We ran LDA on hexagonal close-packed Ru (+1.5% [0001] uniaxial strain) and found that its lowest optical phonon frequency at Γ (imaginary shown as negative) is 196.4 cm⁻¹.
We ran HISS+SOC on HfNiRuSc (#216) and found that its calculated band gap is 0.0 eV.
We ran PBEsol on α-CdO4S and found that its bulk modulus B0 is 62 GPa.
When Ti2W3 (#166) ((0001) biaxial strain, ε = +1%) is calculated with PBEsol, the density of states within about 0.2 eV of the Fermi energy is 1.151 states/eV per atom, the E_strain is 3.186 meV per atom and the mean in-plane stress (negative in compression) is 3.254 GPa.